{"compound": "oxygen vacancy near the interface of silicon (110) with SiO2", "system": "interface 2, depth 5.5 Å into a-SiO2, 2 silicon neighbors", "method": "r2SCAN", "remark": "one site in one model; one charge is only metastable; the same calculation in HSE06 missed its lab check", "defect level (+1/0) above E_V of silicon [eV]": -1.79}
{"compound": "tetragonal (P42/nmc) Hf0.5Zr0.5O2 with B on 12.5% of the cation sites and compensating vacancies on 3.12% of the O sites", "system": "stress-free, one quasi-random Hf14Zr14B4O62 cell", "method": "r2SCAN+rVV10", "remark": "the tetragonal cell is distorted, and is tetragonal only on average", "effective coordination number of oxygen": 2.7, "mean O bond length [angstrom]": 1.967}
{"compound": "orthorhombic MoNi3", "space_group": "Pmmn, No. 59", "system": "cell chosen so that a < b", "method": "HSE06", "remark": "not checked against measurements; this method has a lower state, which isn't used", "(ρ₀λ)_a, constant mean free path [×10⁻¹⁶ Ω m²]": 26.3, "b-axis ρ₀λ figure of merit in the constant-mean-free-path approximation [×10⁻¹⁶ Ω m²]": 4.70, "product of bulk resistivity and electron mean free path for current along c, with constant mean free path [×10⁻¹⁶ Ω m²]": 26.9, "product of bulk resistivity and electron mean free path, averaged over current directions, with constant mean free path [×10⁻¹⁶ Ω m²]": 10.4}
{"compound": "Ag", "space_group": "Fm-3m", "system": "O trapped at a vacancy, O next to 4 Ag", "method": "RPBE on rescaled r2SCAN geometries", "remark": "not checked against measurements", "ZPE-uncorrected E_bind(O_i–vacancy) with attraction taken as positive [eV]": 0.30, "trapping energy of interstitial oxygen at the vacancy (positive if trapping is favourable, including r2SCAN zero-point energy) [eV]": 0.32}
{"compound": "gas-phase reaction Zr(NH2)(OMe)3 → Zr(NH2)(OMe)2 + OMe", "method": "PBE0-D3(BJ)", "r(Zr-O), leaving ligand, reactant geometry [angstrom]": 1.929, "total WMBO to the leaving ligand": 0.94, "k_rel (relaxed force constant) of the bond undergoing dissociation [N/m]": 362, "sum of Bader atomic charges over the leaving ligand in the reactant [e]": -0.67, "non-ZPE-corrected dissociation energy to fragments in their unrelaxed geometries [kJ/mol]": 493}
{"compound": "bare NiAl (110) substrate", "system": "surface Ni atom (bonded to 6 Al and 4 Ni, and to Se of the adsorbate; level with the adsorbate-free surface's top heavy atom) beside intact adsorbed H2Se, adsorbed at a surface density of 1.08 × 10¹⁴ per cm²", "method": "r2SCAN ΔSCF on r2SCAN+rVV10 geometries", "remark": "its lab check passed, but had no case like this; at best metastable, as a reacted form is lower", "E_B(Ni 2p3/2) (E_F = 0, calibrated to one experimental line) [eV]": 852.74, "E_B(Ni 2p3/2) − E_B(substrate Ni 2p3/2) [eV]": -0.13, "initial-state contribution to the substrate-referenced nickel 2p3/2 binding-energy shift [eV]": 0.00, "screening component of the substrate-referenced nickel 2p3/2 binding-energy shift [eV]": -0.13}
{"compound": "interstitial O2 in amorphous In-Zn-O (In:Zn = 2:1)", "system": "at a site beside a void where it rests at charge 0 as a triplet O2 molecule, with O bonded to no metal, and O bonded to Zn at 2.27 Å, Zn at 2.45 Å", "method": "r2SCAN", "remark": "a learned potential made the glass; not checked against measurements, and a related check on crystals missed; one site in one model; in a larger cell the conduction band may take its electrons", "effective electron–electron correlation energy U [eV]": -0.03}
{"compound": "Ru(acac)(CO)2 adsorbed on Ru(0001) precovered with 15.7 Si per nm²", "system": "1.59 nm² cell, acac: acetylacetonate", "method": "RPBE//rev-vdW-DF2", "remark": "the same calculation in rev-vdW-DF2 missed its lab check on clean surfaces; the search may have missed a lower arrangement of the layer; it binds differently on the clean surface", "adsorption energy penalty vs. the clean surface (positive = weaker binding) [eV]": -1.18}